Cu2CdSiS2Se2 (Fmm2, orthorhombic) / LDA / calculated band gap 0.79 eV
CsH2SI (Pmma, orthorhombic), with the lattice vectors of RbH2SI / DSH / calculated band gap 6.80 eV
ordered Hf0.5Zr0.5Mo (P4/mmm, tetragonal), with the lattice vectors of HfTaMo2 / PBEsol / calculated band gap 0.00 eV
B3AlN4 (Cm, monoclinic) / HSE06 / calculated band gap 2.87 eV
Be4Zn4S5Se3 (R3m, rhombohedral) / optPBE-vdW / calculated band gap 2.19 eV
CsKLi2Se2 (P4mm) / mBEEF / calculated band gap 2.98 eV
PbZnS2 (Pmn21, orthorhombic) / vdW-DF-cx / calculated band gap 0.35 eV
In4SbPBi2 (I-4) / HSEsol / calculated band gap 0.00 eV